Simulation summary

[r2SCAN+rVV10] amorphous Ge26Se56Te18 (remark: a learned potential made the glass; this method failed its lab check; its conductivities tend to be low): κ_AF at 100 K = 0.116 W/(m K), κ_AF at 150 K = 0.123 W/(m K), κ_AF at 200 K = 0.126 W/(m K), κ_AF at 250 K = 0.127 W/(m K), κ_AF at 400 K = 0.129 W/(m K), κ_AF at 500 K = 0.129 W/(m K)
[r2SCAN+rVV10] a-Hf0.5Ba0.24Si0.18La0.08O0.82N0.6 (remark: a learned potential made the glass; this method failed its lab check; its conductivities tend to be low): κ_AF at 100 K = 0.320 W/(m K), κ_AF at 150 K = 0.407 W/(m K), κ_AF at 200 K = 0.472 W/(m K), κ_AF at 250 K = 0.520 W/(m K), κ_AF at 400 K = 0.600 W/(m K), κ_AF at 500 K = 0.626 W/(m K)
[r2SCAN+rVV10] a-SnO2-MgO-ZnO-WO3 (23 mol% MgO, 16 mol% ZnO and 5 mol% WO3, balance SnO2) (remark: a learned potential made the glass; this method failed its lab check; its conductivities tend to be low): κ_AF at 100 K = 0.417 W/(m K), κ_AF at 150 K = 0.564 W/(m K), κ_AF at 200 K = 0.667 W/(m K), κ_AF at 250 K = 0.738 W/(m K), κ_AF at 400 K = 0.851 W/(m K), κ_AF at 500 K = 0.885 W/(m K)
[r2SCAN+rVV10] a-ZrO2-BaO-TiO2 (19 mol% BaO and 16 mol% TiO2, balance ZrO2) (remark: a learned potential made the glass; this method failed its lab check; its conductivities tend to be low): κ_AF at 600 K = 0.953 W/(m K)
[r2SCAN+rVV10] a-Ta2O5-HfO2-SrO-ZrO2 (26.6 mol% Ta2O5, 19 mol% SrO and 16.5 mol% ZrO2, balance HfO2) (remark: a learned potential made the glass; this method failed its lab check; its conductivities tend to be low): κ_AF at 600 K = 0.833 W/(m K)
[r2SCAN+rVV10] a-Nb2O5-SiO2-Ta2O5 (36.1 mol% SiO2 and 6.6 mol% Ta2O5, balance Nb2O5) (remark: a learned potential made the glass; the cells have voids; this method failed its lab check; its conductivities tend to be low): κ_AF at 100 K = 0.384 W/(m K), κ_AF at 150 K = 0.520 W/(m K), κ_AF at 200 K = 0.615 W/(m K), κ_AF at 250 K = 0.685 W/(m K), κ_AF at 400 K = 0.808 W/(m K), κ_AF at 500 K = 0.851 W/(m K)
[r2SCAN+rVV10] a-Zn0.55In0.24Ga0.21O1.225 (remark: a learned potential made the glass; this method failed its lab check; its conductivities tend to be low): κ_AF at 100 K = 0.450 W/(m K), κ_AF at 150 K = 0.573 W/(m K), κ_AF at 200 K = 0.654 W/(m K), κ_AF at 250 K = 0.709 W/(m K), κ_AF at 400 K = 0.791 W/(m K), κ_AF at 500 K = 0.816 W/(m K)
[r2SCAN+rVV10] a-Te56Ge23Sb11Ag10 (remark: a learned potential made the glass; this method failed its lab check; its conductivities tend to be low): κ_AF at 600 K = 0.158 W/(m K)
[r2SCAN+rVV10] amorphous Sn71Al29 oxide (remark: a learned potential made the glass; this method failed its lab check; its conductivities tend to be low): κ_AF at 100 K = 0.411 W/(m K), κ_AF at 150 K = 0.568 W/(m K), κ_AF at 200 K = 0.684 W/(m K), κ_AF at 250 K = 0.768 W/(m K), κ_AF at 400 K = 0.904 W/(m K), κ_AF at 500 K = 0.947 W/(m K)
[r2SCAN+rVV10] a-Si0.83Mg0.17O0.45N0.92 (remark: a learned potential made the glass; this method failed its lab check; its conductivities tend to be low): κ_AF at 100 K = 0.475 W/(m K), κ_AF at 150 K = 0.749 W/(m K), κ_AF at 200 K = 0.956 W/(m K), κ_AF at 250 K = 1.11 W/(m K), κ_AF at 400 K = 1.38 W/(m K), κ_AF at 500 K = 1.48 W/(m K)
[r2SCAN+rVV10] a-Sb55Se38Sn7 (remark: a learned potential made the glass; this method failed its lab check; its conductivities tend to be low): κ_AF at 600 K = 0.185 W/(m K)
[r2SCAN+rVV10] a-Si0.45N0.55 (2.714 g/cm3) (remark: a learned potential made the glass; this method failed its lab check; its conductivities tend to be low): κ_AF at 600 K = 1.59 W/(m K)